the reaction Rh(acac)(cod)* → Rh(CH3C(O)CHC(CH2)O)(cod)* + H* on Rh(211) precovered with 11.2 H per nm² (1.78 nm² cell, acac: acetylacetonate, cod: 1,5-cyclooctadiene) was studied in harmonic transition-state theory on r²SCAN+rVV10//rev-vdW-DF2 (remark: the same calculation in rev-vdW-DF2 missed its lab check on clean surfaces' barriers; the slab's lower magnetic state isn't used; may be too fast, as any rise to the separated fragments isn't counted), where its decadic logarithm of the forward rate coefficient in s⁻¹ at 200 °C equals 6.8, its decadic logarithm of the forward rate coefficient in s⁻¹ at 300 °C equals 7.8 and its decadic logarithm of the forward rate coefficient in s⁻¹ at 400 °C equals 8.6. Within harmonic transition-state theory on rev-vdW-DF2, O transfer to the surface (MoO₂Cl₂* → MoOCl₂* + O*) on the Si-terminated (112) slab of tetragonal MoSi₂ with a preadsorbed H layer of 7.3 atoms nm⁻² (simulation cell of 1.24 nm² in the surface plane) (remark: this method missed its lab check on clean surfaces' barriers; the surface itself rearranges; the layer rearranges into a higher form than its reference, and a lower one may exist; an adsorbed state may be short-lived; it may split as it lands; may be too fast, as any rise to the separated fragments isn't counted) is found to have a decadic logarithm of the forward rate coefficient in s⁻¹ at 200 °C of 5.9, a decadic logarithm of the forward rate coefficient in s⁻¹ at 300 °C of 7.2 and a decadic logarithm of the forward rate coefficient in s⁻¹ at 400 °C of 8.1. Within harmonic transition-state theory on rev-vdW-DF2, the surface reaction CH₃OH(ads) → CH₃O(ads) + H(ads) on Cp-covered Ru(0001) (1.9 Cp nm⁻²) (simulation cell of 1.59 nm² in the surface plane) (remark: this method missed its lab check on clean surfaces' barriers) is found to have a decadic logarithm of the forward rate coefficient in s⁻¹ at 200 °C of 9.5, a decadic logarithm of the forward rate coefficient in s⁻¹ at 300 °C of 10.0, a decadic logarithm of the forward rate coefficient in s⁻¹ at 400 °C of 10.4 and a 300 °C reverse rate constant per site at unit coverages, log10(k/s⁻¹) of 3.6. Within harmonic transition-state theory on rev-vdW-DF2, MoOCl₃(a) → MoCl₃(a) + O(a) on the Mo(110) surface with a preadsorbed boron density of 23.2 atoms/nm² (simulation cell of 1.12 nm² in the surface plane) (remark: this method missed its lab check on clean surfaces' barriers; the barrier may be too high, as the path starts above the reactants' lowest state; may be too fast, as any rise to the separated fragments isn't counted) is found to have a decadic logarithm of the forward rate coefficient in s⁻¹ at 200 °C of 0.0, a decadic logarithm of the forward rate coefficient in s⁻¹ at 300 °C of 2.4, a decadic logarithm of the forward rate coefficient in s⁻¹ at 400 °C of 4.2 and a log10 of the reactive sticking probability at 300 °C of 0.0. Within harmonic transition-state theory on rev-vdW-DF2, BF₂* dissociation to BF* + F* at the (100) surface of iridium (remark: this method missed its lab check on barriers) is found to have a decadic logarithm of the forward rate coefficient in s⁻¹ at 200 °C of 4.0, a decadic logarithm of the forward rate coefficient in s⁻¹ at 300 °C of 5.4, a decadic logarithm of the forward rate coefficient in s⁻¹ at 400 °C of 6.4 and a 300 °C reverse rate constant per site at unit coverages, log10(k/s⁻¹) of 7.7. the reaction AlCl* + H* → Al* + HCl* on Al-terminated D023-ZrAl3(110) was studied in harmonic transition-state theory on rev-vdW-DF2 (remark: this method missed its lab check on barriers; only an estimate, as no saddle converged), where its 200 °C forward rate constant per site at unit coverages, log10(k/s⁻¹) equals -5.3, its 300 °C forward rate constant per site at unit coverages, log10(k/s⁻¹) equals -2.0, its 400 °C forward rate constant per site at unit coverages, log10(k/s⁻¹) equals 0.4 and its 300 °C reverse rate constant per site at unit coverages, log10(k/s⁻¹) equals 10.1. Within harmonic transition-state theory on RPBE//rev-vdW-DF2, CH₃N(CH₃)CH₂CHN(CH₃)CH₃(a) → CH₃N(CH₃)CH₂CH(a) + N(CH₃)₂(a) at the Al-terminated NiAl(100) surface is found to have a decadic logarithm of the forward rate coefficient in s⁻¹ at 200 °C of 6.9, a decadic logarithm of the forward rate coefficient in s⁻¹ at 300 °C of 8.1, a decadic logarithm of the forward rate coefficient in s⁻¹ at 400 °C of 9.0 and a 300 °C reverse rate constant per site at unit coverages, log10(k/s⁻¹) of -7.3. the reaction Al(hfac)(CH3)2* → Al(CH3)2* + hfac* on Al/Cu-terminated θ-CuAl2(101) (hfac: hexafluoroacetylacetonate) was studied in harmonic transition-state theory on RPBE//rev-vdW-DF2 (remark: no saddle, and the path may rise further; the reactant is unbound in this method, so this means little), where its decadic logarithm of the forward rate coefficient in s⁻¹ at 200 °C equals 7.7, its decadic logarithm of the forward rate coefficient in s⁻¹ at 300 °C equals 9.1 and its decadic logarithm of the forward rate coefficient in s⁻¹ at 400 °C equals 10.1. the reaction Ti(N(CH3)2)4* → Ti(CH3NCH2)(N(CH3)2)3* + H* on Si-terminated C54-TiSi2(111) precovered with 13.2 H per nm² (1.82 nm² cell) was studied in harmonic transition-state theory on optB88-vdW//rev-vdW-DF2 (remark: the same calculation in rev-vdW-DF2 missed its lab check on clean surfaces' barriers; the surface itself rearranges; the layer rearranges into a lower form than its reference; the layer has a lower arrangement that the search missed; counts from the reactant's rearranged layer; the search may have missed a lower arrangement of the layer; may include a further rebuilding of the surface; may be too fast, as any rise to the separated fragments isn't counted), where its decadic logarithm of the forward rate coefficient in s⁻¹ at 200 °C equals -4.8, its decadic logarithm of the forward rate coefficient in s⁻¹ at 300 °C equals -2.2 and its decadic logarithm of the forward rate coefficient in s⁻¹ at 400 °C equals -0.4. NO_ads → N_ads + O_ads on the (111) surface of platinum was studied in harmonic transition-state theory on optB88-vdW//rev-vdW-DF2 (remark: the same calculation in rev-vdW-DF2 missed its lab check on barriers), where its decadic logarithm of the forward rate coefficient in s⁻¹ at 200 °C equals -9.1, its decadic logarithm of the forward rate coefficient in s⁻¹ at 300 °C equals -5.3, its decadic logarithm of the forward rate coefficient in s⁻¹ at 400 °C equals -2.6 and its 300 °C reverse rate constant per site at unit coverages, log10(k/s⁻¹) equals -5.4. CH₃CH(CH₃)NH₂* → CH₃CH(CH₃)NH* + H* on the Al-terminated Ni₂Al₃(101̄1) surface was studied in harmonic transition-state theory on RPBE//rev-vdW-DF2, where its decadic logarithm of the forward rate coefficient in s⁻¹ at 200 °C equals 5.8, its decadic logarithm of the forward rate coefficient in s⁻¹ at 300 °C equals 7.1, its decadic logarithm of the forward rate coefficient in s⁻¹ at 400 °C equals 8.0, its 300 °C reverse rate constant per site at unit coverages, log10(k/s⁻¹) equals -1.4 and its log10 of the reactive sticking probability at 300 °C equals -4.4. Within harmonic transition-state theory on rev-vdW-DF2, the decomposition of Ni(CO)₄* to Ni(CO)₃* + CO* on CH₃-covered Ni/Si-terminated NiSi(111) at 3.5 CH₃/nm² (simulation cell of 1.16 nm² in the surface plane) (remark: this method missed its lab check on clean surfaces' barriers; the layer rearranges into a higher form than its reference, and a lower one may exist; may be too fast, as any rise to the separated fragments isn't counted) is found to have a decadic logarithm of the forward rate coefficient in s⁻¹ at 200 °C of 7.2, a decadic logarithm of the forward rate coefficient in s⁻¹ at 300 °C of 7.9, a decadic logarithm of the forward rate coefficient in s⁻¹ at 400 °C of 8.4 and a log10 of the reactive uptake coefficient at 300 °C, excluding site blocking by the layer of -5.4. Within harmonic transition-state theory on optB88-vdW//rev-vdW-DF2, the reaction Ru(C6H6)(chd)* → Ru(cyclo[CCHCHCHCHCH])(chd)* + H* on Al-terminated RuAl(100) precovered with 1.2 chd per nm² (1.61 nm² cell, chd: 1,3-cyclohexadiene) (remark: the same calculation in rev-vdW-DF2 missed its lab check on clean surfaces' barriers; the barrier may be too low, as DFT didn't follow the whole path; may be too fast, as any rise to the separated fragments isn't counted) is found to have a decadic logarithm of the forward rate coefficient in s⁻¹ at 200 °C of 6.3, a decadic logarithm of the forward rate coefficient in s⁻¹ at 300 °C of 7.2 and a decadic logarithm of the forward rate coefficient in s⁻¹ at 400 °C of 7.9. the reaction Ti(N(CH3)2)Cl* → TiCl* + N(CH3)2* on Si/Ti-terminated Ti5Si3(0001) was studied in harmonic transition-state theory on optB88-vdW//rev-vdW-DF2 (remark: the same calculation in rev-vdW-DF2 missed its lab check on barriers; the program warned about an electronic state), where its decadic logarithm of the forward rate coefficient in s⁻¹ at 200 °C equals 7.0, its decadic logarithm of the forward rate coefficient in s⁻¹ at 300 °C equals 8.0, its decadic logarithm of the forward rate coefficient in s⁻¹ at 400 °C equals 8.7 and its 300 °C reverse rate constant per site at unit coverages, log10(k/s⁻¹) equals 8.9. the splitting of SiIOCH₃* into CH₃O* and SiI* on the silicon-terminated (021) face of ZrSi₂ (c the shortest axis, b the longest) was studied in harmonic transition-state theory on rev-vdW-DF2 (remark: this method missed its lab check on barriers), where its decadic logarithm of the forward rate coefficient in s⁻¹ at 200 °C equals 6.3, its decadic logarithm of the forward rate coefficient in s⁻¹ at 300 °C equals 7.3, its decadic logarithm of the forward rate coefficient in s⁻¹ at 400 °C equals 8.0 and its 300 °C reverse rate constant per site at unit coverages, log10(k/s⁻¹) equals 0.7.